r²SCAN gives SbInTe2 (R-3m, #166) an elastic constant C44 of 39.23 GPa, a Poisson's ratio (Hill) of 0.232, a longitudinal wave speed cL in a polycrystal of 3.242 km s⁻¹, a transverse acoustic velocity vT in polycrystalline form of 1.915 km s⁻¹ and a Debye temperature from elastic wave velocities of 198.8 K.